DFT results

Compound, Symmetry, System, Theory, Calculated band gap [eV]
AgPd2Ti2 (100), P4/mbm, film thickness 14.8 Å, r2SCAN+D3(BJ)-ATM, 0.00
Li4OCl2, I4/mmm, -, PBEsol+D3, 5.26